Computed values

Compound, Case, Method, Remark, Mean N-Ti distance [Å], Mean O-Ti distance [Å], Mean Ti-Ti distance [Å]
a-Ti47N33O20, "without spin, neighbours within 0.45 Å of the summed covalent radii", r2SCAN, a learned potential made the glass, 2.10, 2.08, 3.08